First-principles data

compound & symmetry & system & theory & calculated direct band gap [eV] \\
\hline
K2Hg2STeSe & Cm & - & LDA & 0.455 \\
triclinic GeC2N2Se2 & P-1, no. 2 & - & PBE0-1/3 & 3.947 \\
AlCl3 & P21/c & at 8 GPa & evGW0@PBEsol & 6.751 \\
rhombohedral Sr2ZnAsPO8 & R3m, no. 160 & - & PBEsol & 2.377 \\